DFT results

At the GGA-PBE level, a nanosheet of PtSnS2Se2 (isotropic in-plane strain of +1.6%) shows an electron affinity of 4.78 eV.
At the GGA-PBE level, a nanosheet of CrWO6 (remark: doubtful) shows an electron affinity of 7.64 eV.
At the r2SCAN meta-GGA level, a nanosheet of In4TeSeS2 (in-plane uniaxial ε = +2%, ⊥ shortest lattice translation, other dimensions kept constant) (remark: doubtful) shows an electron affinity of 4.46 eV.
At the HSE06@PBE level, a sheet of Hf3Se5Te (+0.8% uniaxial strain along a shortest lattice vector) shows an electron affinity of 4.51 eV.
According to GGA-PBE, a sheet of MoSTe (remark: doubtful) has an electron affinity of 4.85 eV.
At the GGA-PBEsol level, a nanosheet of GeSb2Te4 (remark: doubtful) shows an electron affinity of 3.91 eV.
At the GGA-PBEsol level, a sheet of WMoSe4 (+2.4% biaxial strain in its plane) shows an electron affinity of 4.01 eV.
At the GGA-PBEsol level, a nanosheet of Mo4Se7S (isotropic in-plane strain of +1%) (remark: doubtful) shows an electron affinity of 3.89 eV.
According to GGA-PBE, a nanosheet of ScBiSTe2 (remark: doubtful) has an electron affinity of 4.99 eV.
At the revPBE level, a nanosheet of PtSnSe4 (isotropic in-plane strain of +0.5%) shows an electron affinity of 4.47 eV.
According to GGA-PBEsol, a nanosheet of PbI2 (isotropic in-plane strain of +1%) has an electron affinity of 3.96 eV.
At the GGA-PBEsol level, a nanosheet of GaIn2Te3 shows an electron affinity of 3.84 eV.
At the PBE0@PBE level, a nanosheet of WSSe (remark: doubtful) shows an electron affinity of 3.35 eV.
At the DFT-LDA level, a sheet of MgO shows an electron affinity of 1.62 eV.
At the HSE06@PBE level, a nanosheet of BiSbTe3 (isotropic in-plane strain of +0.75%) shows an electron affinity of 4.21 eV.
According to vdW-DF-cx, a nanosheet of Pb2SSe (uniaxial strain ε_xx = +4%, x ∥ shortest lattice vector) (remark: doubtful) has an electron affinity of 3.47 eV.
At the HSE06@PBE level, a nanosheet of Mo3WS8 (ε_xx = +4.5%, other strain components zero, x ∥ shortest lattice vector) shows an electron affinity of 4.22 eV.
According to GGA-PBE, a nanosheet of Sb2SeTe2 (isotropic in-plane strain of -0.5%) has an electron affinity of 4.31 eV.
According to GGA-PBE, a sheet of MoSe2 (+2.4% uniaxial strain in its plane, at right angles to a shortest lattice vector) has an electron affinity of 4.00 eV.
According to revPBE+SOC, a nanosheet of Zn2PBr (ε_xx = +1.5%, other strain components zero, x ∥ shortest lattice vector) (remark: doubtful) has an electron affinity of 3.78 eV.
At the SCAN level, a nanosheet of CdO shows an electron affinity of 4.19 eV.
At the LAK level, a nanosheet of InAgI2 (uniaxial strain ε_xx = -1.6%, x ∥ shortest lattice vector) shows an electron affinity of 3.17 eV.
At the GGA-PBEsol level, a nanosheet of SnZrP2Cl2 (remark: doubtful) shows an electron affinity of 5.50 eV.
At the HSE06@PBE level, a nanosheet of In6Se5S (isotropic in-plane strain of -1.2%) (remark: doubtful) shows an electron affinity of 3.93 eV.